First-principles data

Crystal & Space group & System & Functional & Remark & Phonon frequency (below which 50% of the heat is carried) [THz] & Phonon mean free path (below which 50% of the heat is carried) [nm] \\
\hline
zinc-blende ZnSe & F-43m & Si on Zn's site, charge +2, no free-carrier scattering, 1e20 defects/cm³, 300 K, relaxation-time approximation & PBEsol (partly with r²SCAN force constants) + T-matrix and Boltzmann transport & the same calculation in r2SCAN missed its lab check on dopants that give free carriers; the defect's scattering is probably a little low & 1.1 & 210 \\
β-Ga2O3 & C2/m & Fe on Ga's site, octahedral Ga site, charge +1, 2 unpaired electrons, no free-carrier scattering, 1e20 defects/cm³, 300 K, relaxation-time approximation & HSE06 (partly with r²SCAN force constants) + T-matrix and Boltzmann transport & the same calculation in r2SCAN missed its lab check on dopants that give free carriers; the defect's scattering is probably a little low; leaves out scattering by the defect's spin or reorientation; the change in the bonds probably reaches beyond the atoms calculated & 2.2 & 76 \\